compound & space group & case & method & remark & ionisation energy [eV] & experiment \\
\hline
wurtzite CdSe & P63mc & (10-10) surface, 14.9 Å film & HSE06@PBE & - & 6.20 & CdSe (wurtzite, P63mc): ionisation energy = 6.5 eV \\
Na$_{3}$LiS$_{4}$ (sodium lithium sulfide) & #187 & (11-20) surface plane, 4.3 Å thick & DFT (PBEsol) & - & 3.88 & - \\
HfPtS$_{4}$ (hafnium platinum sulfide) & #10 & ultrathin sheet, 2L & r2SCAN+rVV10 & doubtful: the cells may differ in a second way, such as a distortion that only some of them made, so their differences needn't come from the stated change & 6.40 & - \\
SnGeSSe & #26 & ultrathin sheet, 2L & HSE06@PBE & doubtful & 5.16 & - \\
Sr$_{2}$ZrTiO$_{6}$ (strontium zirconium titanium oxide) & #87 & (100) surface plane, 11.2 Å thick & DFT (PBEsol) & - & 6.17 & - \\
InGaSe2 & P3m1 & sheet, 1 layer & r2SCAN+D3(BJ) & doubtful & 6.35 & - \\
ZrO2 & P42/nmc & (100) surface, 3.6 Å film & DFT (PBEsol) & - & 6.14 & - \\
cubic gallium(III) nitride (110) & - & 8.0 Å thick & DFT (PBE) & - & 5.72 & GaN (P63mc): ionisation energy = 7.5 eV (p-type; sum of electron affinity and band gap) \\
Zr$_{4}$CAs$_{4}$ (100) & #139 & 4.6 Å thick & DFT (PBEsol) & - & 4.35 & - \\
corundum-type In2O3 & R-3c & (0001) surface, 9.7 Å film & DFT (PBEsol) & - & 6.58 & In2O3 (Ia-3): ionisation energy = 8.15 eV \\
BiSbI6 & R3 & sheet, 3 layers & PBEsol+D3 & - & 5.91 & - \\
InGa$_{2}$Al$_{2}$As$_{5}$ (indium gallium aluminum arsenide) & #8 & (010) surface plane, 6.2 Å thick & HSE06@PBE & - & 5.53 & - \\
monoclinic zinc tungstate (010) & - & 11.6 Å thick & DFT (PBE) & - & 7.24 & - \\
InAgTe2 & P-421m & (100) surface, 3.7 Å film & DFT (PBE) & - & 5.01 & - \\
WSSe & #156 & ultrathin sheet, 1 layer thick & PBE+D3(BJ) & doubtful & 5.73 & - \\
GeSiO$_{4}$ (100) & #65 & 12.3 Å thick & WC & - & 8.03 & - \\
InAl$_{3}$AsBi$_{3}$ (010) & #8 & 8.9 Å thick & DFT (PBEsol) & - & 4.56 & - \\
rock salt rubidium fluoride (001) & - & 5.7 Å thick & HSE06 hybrid DFT & - & 7.01 & - \\
AlBN$_{2}$ (11-20) & #156 & 7.1 Å thick & DFT (PBE) & - & 4.94 & - \\
lonsdaleite germanium (11-20) & - & slab thickness 6.0 Å, H-passivated & DFT-LDA & - & 5.02 & - \\
GeSe (germanium monoselenide) & - & ultrathin sheet & DFT (PBEsol) & - & 4.60 & - \\
tetragonal silicon disulfide (110) & #122 & 7.8 Å thick & r2SCAN meta-GGA & - & 7.01 & - \\
WMoS$_{2}$Se$_{2}$ & #6 & ultrathin sheet, 3L & vdW-DF & doubtful & 5.81 & - \\
Al$_{5}$P$_{2}$As$_{3}$ (11-20) & #160 & 6.0 Å thick & DFT (PBE) & - & 5.42 & - \\
α-Ga2O3 & R-3c & (0001) surface, 4.5 Å film & DFT (PBEsol) & - & 6.21 & - \\
LiScS$_{2}$ (lithium scandium sulfide) & #166 & (11-20) surface plane, 5.5 Å thick & DFT (PBE) & - & 4.89 & - \\
beta-Ge3N4 & P63/m & (0001) surface, 7.7 Å film & HSE06@PBE & - & 6.79 & - \\
AlSe & C2/m & sheet, 4 layers & rev-vdW-DF2 & - & 5.12 & - \\
Zn$_{2}$SSe (010) & #8 & 3.9 Å thick & PBE0@PBE & - & 7.29 & - \\
Mg$_{6}$SeTe$_{5}$ (10-10) & #164 & 7.1 Å thick & DFT (PBEsol) & - & 4.22 & - \\
HfSSe & - & $\mathrm{Se_{S}}^{×}$ center in a sheet, 36-site supercell & DFT (PBE) & - & 5.79 & - \\
In$_{2}$TeSe & #160 & ultrathin sheet, 2L & PBE0@PBE & doubtful & 6.20 & - \\